First-principles data

| Crystal | System | Method | Remark | Maximum possible log10 k∞ at 200 °C, k∞ in s⁻¹ | Maximum possible log10 k∞ at 300 °C, k∞ in s⁻¹ | Maximum possible log10 k∞ at 400 °C, k∞ in s⁻¹ |
|---|---|---|---|---|---|---|
| the gas-phase reaction Pt(acac)2 → Pt(acac) + acac | acac: acetylacetonato | a collision-limit estimate on PBE0-D3(BJ) | not checked against measurements | -28.2 | -19.4 | -13.1 |